First-principles data

Within r²SCAN on HSE06 geometries, Al on Zr's site next to N on O's site in monoclinic ZrO2 (P21/c) (charge +1, spin 1/2, on the O site with 3 Zr at a mean 2.09 Å, about C1 symmetry, nucleus: Zr with 6 O at 2.03 to 2.30 Å and 1 N at 2.24 Å, 2.24 Å from the atom with the most spin) (remark: this charge is never the stable one; the isotropic part lacks core polarization; in a test radical the isotropic part was over 25% off the all-electron value) is found to have an axial ⁹¹Zr hyperfine coupling b (A∥ = a + 2b) of 0.63 MHz.